[r2SCAN] Ir3HfMg2 (space group Cmmm, No. 65), 193Ir Mössbauer spectrum: mean isomer shift against Ir metal = 0.25 mm/s
[r2SCAN] Ir5Fe (space group P4/mmm, No. 123), 193Ir Mössbauer spectrum: mean isomer shift against Ir metal = 0.14 mm/s
[r2SCAN] La6NiRhIr2 (space group R3), 193Ir Mössbauer spectrum: mean isomer shift against Ir metal = 3.45 mm/s
[r2SCAN] Ir4MnCa2P3 (space group P-4m2, No. 115), 193Ir Mössbauer spectrum: mean isomer shift against Ir metal = 0.16 mm/s
[r2SCAN] Ir2LaGe (space group I41/amd, No. 141), 193Ir Mössbauer spectrum: mean isomer shift against Ir metal = 0.65 mm/s
[r2SCAN] PtIr6Rh (space group P4/mmm, No. 123), 193Ir Mössbauer spectrum: mean isomer shift against Ir metal = -0.01 mm/s
[r2SCAN] Ga3Ir4TiLa2 (space group P-4m2, No. 115), 193Ir Mössbauer spectrum: mean isomer shift against Ir metal = 0.87 mm/s
[r2SCAN] InIr8La3 (space group R3m, No. 160), 193Ir Mössbauer spectrum: mean isomer shift against Ir metal = 0.87 mm/s
[r2SCAN] AgIr4La8 (space group C2/m, No. 12), 193Ir Mössbauer spectrum: mean isomer shift against Ir metal = 3.37 mm/s
[r2SCAN] Y2Sc5Ir3 (space group Cmc21), 193Ir Mössbauer spectrum: mean isomer shift against Ir metal = 2.32 mm/s
[r2SCAN] IrSnTe (space group P21, No. 4), 193Ir Mössbauer spectrum: mean isomer shift against Ir metal = -0.63 mm/s
[r2SCAN] CuIr4Y2Si3 (space group P-4m2, No. 115), 193Ir Mössbauer spectrum: mean isomer shift against Ir metal = 0.72 mm/s
[r2SCAN] Ir3Ni (space group P4/mmm, No. 123), 193Ir Mössbauer spectrum: mean isomer shift against Ir metal = 0.22 mm/s
[r2SCAN] Ir5Fe4V4 (space group I4/m, No. 87), 193Ir Mössbauer spectrum: mean isomer shift against Ir metal = 1.14 mm/s
[r2SCAN] Ir4HfScSi2 (space group Amm2, No. 38), 193Ir Mössbauer spectrum: mean isomer shift against Ir metal = 0.30 mm/s
[r2SCAN] In2Ir3Mg (space group P4/mmm, No. 123), 193Ir Mössbauer spectrum: mean isomer shift against Ir metal = -1.25 mm/s